Calculations on a neutral Zn-on-In antisite in ZnIn₂ [Fm-3m] (24-atom cell, Zn-rich growth conditions) with LDA (remark: doubtful: it includes the strain energy of another functional's geometry) yield an energy of formation of 0.77 eV. With PBEsol, we obtain for a neutral vacancy on the Ni sublattice (4-fold site) in Y₂Ni₃IrGe₄ [P-4m2] (relative to the pure elements, supercell of 30 atoms) an energy of formation of 1.50 eV. Calculations on neutral H in an interstitial position in Fr₃As [P6₃/mmc] (relative to the pure elements, supercell of 24 atoms) with optB86b-vdW (remark: doubtful: it includes the strain energy of another functional's geometry) yield an energy of formation of 0.10 eV. Calculations on a neutral vacancy on the Au sublattice in AgAuSn [F-43m] (relative to the pure elements, supercell of 24 atoms) with r2SCAN+D3(BJ) (remark: doubtful: it includes the strain energy of another functional's geometry) yield an energy of formation of 1.05 eV. Calculations on a neutral vacancy on the P sublattice (7-fold site) in Mg₃Cu₂Zn₂P₄ [P-3m1] (relative to the pure elements, supercell of 33 atoms) with HSE06 (remark: doubtful: it includes the strain energy of another functional's geometry) yield an energy of formation of 2.45 eV. With r2SCAN, we obtain for a neutral In vacancy (site 2 of 3) in CaAg6In6 [C2/m] (26-atom cell, from the pure elements) an energy of formation of 0.97 eV. With PBEsol, we obtain for a neutral vacancy on the N sublattice (site 4 of 5) in In₄AlN₅ [Cm] (relative to the pure elements, supercell of 30 atoms) an energy of formation of 1.43 eV. With PBEsol, we obtain for a neutral Fe-on-Al antisite in Ru₂FeAl [P4/mmm] (relative to the pure elements, supercell of 32 atoms) an energy of formation of 1.90 eV.